| Crystal | Symmetry | System | Theory | Remark | Total magnetic moment per atom [μB per atom] |
|---|---|---|---|---|---|
| O1-cobalt dioxide | P3̄m1 | sheet, 2 layers thick | rev-vdW-DF2 | - | 0.28 |
| CdMnS₂ | R3m | (112̄0) surface plane, 4.1 Å thick film | DFT (PBE) | not the ground state | 1.25 |
| TiRuO₄ | Cmmm | - | DFT (PBEsol) | - | 0.17 |
| CoAg₂Cu | P4mm | (110) surface plane, 7.7 Å thick film | DFT (PBE) | - | 0.41 |
| CoPt₃Ni₂ | P4/mmm | (110) surface plane, 3.8 Å thick film | DFT-LDA | - | 0.80 |
| bcc iron | Im3̄m | (111) surface plane, 8.2 Å thick film | DFT (PBE) | - | 2.48 |
| CoPd | R3̄m | (112̄0) surface plane, 9.2 Å thick film | DFT (PBEsol) | - | 1.10 |
| FeW₃ | Fm3̄m | (110) surface plane, 8.7 Å thick film | DFT (PBEsol) | - | 0.41 |
| NiAs-type chromium monotelluride | - | (112̄0) surface plane, 6.1 Å thick film | r2SCAN meta-GGA | - | 2.00 |
| NiFe | P6̄m2 | (112̄0) surface plane, 5.0 Å thick film | DFT (PBE) | - | 1.80 |
| ZrTiCoSi₂ | I4̄m2 | (100) surface plane, 3.8 Å thick film | DFT (PBE) | - | 0.06 |
| full-Heusler Co₂FeSi | - | (110) surface plane, 7.8 Å thick film | r2SCAN meta-GGA | - | 1.37 |
| MoMnCo₂P₂ | Pmn2₁ | - | DFT (PBE) | - | 0.53 |
| CoIr₂ | P3̄m1 | (0001) surface plane, 19.1 Å thick film | PW91 | - | 0.59 |
| B20 manganese monosilicide | - | (001) surface plane, 8.9 Å thick film | DFT (PBEsol) | - | 0.76 |
| cobalt aluminide | R3̄m | (112̄0) surface plane, 5.4 Å thick film | DFT (PBEsol) | - | 0.37 |
| RuCo₃Ni₂ | Pmmm | - | DFT (PBEsol) | - | 0.95 |
| Fe₂PtNi₉ | Cmmm | - | DFT-LDA | - | 0.93 |
| Ga₃FeO₆ | R3 | - | PBE+U | - | 0.50 |
| B2 FeRh | Pm-3m | (110) surface, 8.4 Å film | RPBE | - | 2.10 |
| C40 vanadium disilicide | - | (0001) surface plane, 6.4 Å thick film | DFT (PBE) | - | 0.33 |
| Li2Ga2TaVS8 | C2/m | - | DFT (PBEsol) | - | 0.14 |
| copper chromium disulfide | R3m | - | HSEsol | - | 0.75 |
| GeCr2SiTe6 | R3 | sheet, 1 layer | PBE+D3(BJ) | - | 0.60 |